Simulation summary

HfAl$_{2}$O$_{5}$ in non-crystalline form, one He atom, most stable site in a single supercell, center 2.24 Å from the nearest unperturbed host atom, shortest guest–host distance d(He–O) = 2.31 Å; rev-vdW-DF2 on r2SCAN+rVV10 geometries (remark: not checked against measurements; a learned potential made the glass); solution energy (from the free gas, negative if bound) 0.49 eV
Si atom inserted into amorphous Ti$_{38}$B$_{25}$N$_{37}$, relaxation started from the biggest holes in the network, averaged over sites; RPBE on r2SCAN geometries (remark: not checked against measurements; a learned potential made the glass); solution energy (against bulk Si) 0.98 eV
nickel monoaluminide [Pm$\bar{3}$m], Ta$_{Al}$; optB86b-vdW on r2SCAN geometries (remark: not checked against measurements); solution energy (against bulk Ta and bulk Al) 1.30 eV
tungsten [Im$\bar{3}$m], H–vacancy complex, H coordinated by 5 W, vacancy formation energy included, H referenced to gas-phase H$_{2}$; r²SCAN (remark: not checked against measurements; it has a very soft mode at the vacancy, so its vibrations are rough); solution energy (with zero-point energy) 3.21 eV
hydrogenated amorphous carbon (a-C:H) with 36% H (modelled as C96H54), one Ne atom, at one cell's lowest site, centred 2.69 Å from the nearest atom of the undisturbed glass, closest contact Ne to H 2.70 Å; r2SCAN on r2SCAN+rVV10 geometries (remark: not checked against measurements; the glass is a bond-switching model); solution energy (from the free gas, negative if bound) -0.06 eV
ZrN [Fm-3m], Cl trapped at a vacancy of N, Cl next to 6 Zr and 12 N, including the vacancy's formation, Cl taken from HCl with release of H2, removed N referred to the pure element; r2SCAN+rVV10 on rescaled r2SCAN geometries (remark: not checked against measurements); solution energy (without zero-point energy) 5.22 eV; solution energy (with zero-point energy from r2SCAN) 5.24 eV
molybdenum disilicide [I4/mmm], Au$_{Mo}$, element-rich limits at μ$_{i}$ = μ$_{i}$(pure element) or where a vacancy formation energy reaches zero, other compounds neglected; r²SCAN (remark: not checked against measurements; may not be converged with the cell's size); solution energy (Mo-rich, Au from bulk Au) 4.30 eV; solution energy (Si-rich, Au from bulk Au) 2.89 eV
an extra Y atom in amorphous Si3N4, charge +2, Fermi level at mid-gap, mean over cells' lowest sites; HSE06 on r2SCAN geometries (remark: not checked against measurements; a learned potential made the glass; the guest binds to a flaw of the glass in some cells; charge or spin leaves the guest in some cells; an electronic state is unsure; the glass settled further in some cells); solution energy (against a free Y atom) -4.81 eV
amorphous SiBCN with 8 at.% H (Si$_{28}$B$_{24}$N$_{54}$C$_{8}$H$_{10}$ model), one CO molecule, most stable site in a single supercell, center 3.14 Å from the nearest unperturbed host atom, shortest guest–host distance d(O–H) = 2.79 Å; PBE0-D3(BJ) on r2SCAN+rVV10 geometries (remark: not checked against measurements; the glass is a bond-switching model; for the intact gas, which may also react with the glass); solution energy (from the free gas, negative if bound) -0.45 eV
RhAl [Pm-3m], B trapped at a vacancy of Al, B next to 4 Rh and 1 Al, including the vacancy's formation, B taken from α-rhombohedral B, removed Al referred to the pure element; RPBE on rescaled r2SCAN geometries (remark: not checked against measurements); solution energy (without zero-point energy) 2.96 eV
ruthenium aluminide [Pm$\bar{3}$m], Pt$_{Al}$; PBEsol on r2SCAN geometries (remark: not checked against measurements); solution energy (against bulk Pt and bulk Al) 1.76 eV
Ca interstitial in hydrogenated amorphous silicon carbonitride (a-SiCN:H, 39 at.% H), charge state +2, E$_{F}$ at midgap, averaged over the lowest-energy site of each cell; r²SCAN (remark: not checked against measurements; the glass is a bond-switching model; the glass settled further in some cells); solution energy (against bulk Ca) 0.20 eV; solution energy (against a free Ca atom) -1.91 eV